Simulation summary

Formula, Space group, Method, Lowest optical phonon at the zone centre (negative if imaginary) [cm⁻¹]
AgAuPdSn, #156, SevenNet-0 (machine-learned potential), 38.27
GaNbO4, #109, SevenNet-l3i5 (machine-learned potential), 83.02
CoAg, #164, PBEsol, 55.08
Nb2V2CN3, P3m1, SevenNet-l3i5 (machine-learned potential), 84.57
Ga2SnBi2, #139, r²SCAN, 39.92
NbIrB3, #63, PET-MAD-S 1.6 (machine-learned potential), 83.57
SrLaCoH6, #216, PET-OMat-S (machine-learned potential), 131.7
Sc3O, #167, PBEsol, 129.1
Pd7Cu5, #12, MEAM (force field), 56.72
ScNbPt2Sn2, #31, PBEsol, 74.51
La3As2S, #164, PET-MAD-S 1.6 (machine-learned potential), 75.27
Ga5NAs4, #44, PET-OMAD-S (machine-learned potential), 58.55